Computed values

PBEsol run on α-In2Se3-like monolayer In2S3, at +1% biaxial strain, in a form with sixfold metals and the middle anion moved along a lattice vector, on the polar form's lattice (remark: not checked against measurements) finished: relative energy (polar phase set to zero) = 0.86 meV per 5-atom cell
PBEsol run on ML α-In2Se3, at -1% biaxial strain, in a form with sixfold metals and the middle anion moved towards a lower metal, on the polar form's lattice (remark: not checked against measurements) finished: relative energy (polar phase set to zero) = -23.99 meV per 5-atom cell
LDA run on α-In2Se3-like monolayer Ga2S3, in a form with sixfold metals and the middle anion centred (AbCaB), on the polar form's lattice (remark: not checked against measurements) finished: relative energy (polar phase set to zero) = 324.22 meV per 5-atom cell
LDA run on α-In2Se3-like monolayer Ga2Se3, at +4% biaxial strain, in a form with sixfold metals and the middle anion centred (AbCaB), on the polar form's lattice (remark: not checked against measurements) finished: relative energy (polar phase set to zero) = 510.84 meV per 5-atom cell